Simulation summary

orthorhombic Sc2W3O12 / HSE06 hybrid DFT / computed band gap 5.77 eV
Mg2ZnO3 (space group Immm), interstitial H / the study of a defect in DD-RSH-CAM (with r²SCAN+rVV10's lattice and size correction) / interstitial hydrogen's donor level below the conduction-band bottom, by DD-RSH-CAM 1.07 eV / defect's acceptor level by DD-RSH-CAM, above the valence-band top 5.51 eV / defect's deepest level by DD-RSH-CAM, from the nearer band edge 1.07 eV / formation energy of interstitial H⁺ at the valence-band top, from H2 gas, by DD-RSH-CAM -2.00 eV
trigonal Cd2Zn2Ta2O9 (space group P-3c1) / r2SCAN meta-GGA / shear modulus 49 GPa / Young's modulus 133 GPa
monoclinic Mo2Te3Se (space group P21/m) / r²SCAN+rVV10 / density 7.37 g/cm³ / energy above competing phases 15 meV/atom / cohesive energy 4.11 eV/atom